Formula; Symmetry; Method; Remark; Result; observed
calcio-olivine (Ca₂SiO₄); -; DFT-HSE06; -; formation enthalpy -3.17 eV/atom; formation enthalpy -3.432 eV/atom (γ, 298 K)
In₅SnSb₃Te; C222₁; r2SCAN+rVV10; -; formation enthalpy -0.20 eV/atom; -
Ni₃IrSb₈; P2/m; DFT-r2SCAN; -; mean formation energy of a set of vacancies 1.83 eV; -
Sr4Se3; R-3m; r2SCAN+rVV10; -; "energy barrier for interlayer sliding 3.76 meV/Å^2; interlayer sliding barrier (at the harder gap if there are two) 3.76 meV/Å^2"; -
Ta₃W₂; I4/mmm; DFT-PBEsol; -; "density ρ 18.07 g/cm3; E_hull (compound itself excluded from the hull) 2 meV/atom; electronic density of states at the Fermi level N(EF) 0.87 per eV per atom"; -
Pd₇In₃; C2/m; DFT-r2SCAN; -; B0 153 GPa; -
ordered Bi₂Te₁.₅S₁.₅ (100) surface; Cm; band alignment in G0W0 (on r2SCAN's bands); from the mean of two unlike faces; "G0W0 ionization potential 5.74 eV; G0W0 electron affinity of the most stable surface 5.03 eV"; -
ordered Ge₀.₇₅Si₀.₂₅Te; Pmn2₁; DFT-HSE06; -; "p-type Fermi surface complexity factor calculated with the HSE06 hybrid functional 6.5; hole mass mh along the lowest-mass direction with the HSE06 hybrid functional 0.05 m0; HSE06 hole effective mass along the heaviest direction 0.97 m0; smallest HSE06 direct gap between the top two valence bands near the band edge 0.06 eV; assured hole Fermi surface complexity factor (HSE06) 4.4; assured valence-band density of states effective mass at the HSE06 level 0.24 m0"; -
Hf₂S₃; C2/m; r2SCAN+rVV10; -; "G 57 GPa; modulus of elasticity 143 GPa"; -
Pd₄GeAs₃ (111̄) surface; Pm; DFT-r2SCAN; -; surface energy per unit area 0.76 J m⁻²; -
VNi₅Cu₂; I4/mmm; DFT-r2SCAN; -; formation enthalpy -0.09 eV/atom; -
LiTa11Si24; C2; DFT-PBEsol; -; "density ρ 8.64 g/cm3; E_hull (compound itself excluded from the hull) 26 meV/atom; electronic density of states at the Fermi level N(EF) 0.27 per eV per atom"; -
MoMn₂P₁₂; C2/c; r2SCAN+rVV10; -; B0 153 GPa; -
Fe₂Ni₂Ga; R3̄m; DFT-r2SCAN; -; "highest magnetic moment on any atom 2.86 Bohr magnetons; magnetisation μ0M 1.34 T; Fermi-level spin polarization magnitude 62 %; energy advantage of parallel spin alignment over the best alternative arrangement 50 meV per magnetic atom"; -
Te₂Se; P6₃mc; rev-vdW-DF2; -; "density ρ 6.17 g/cm3; E_hull (compound itself excluded from the hull) 45 meV/atom"; -
A15 Nb₃Si (310) surface; -; DFT-r2SCAN; -; surface energy per unit area 2.28 J m⁻²; -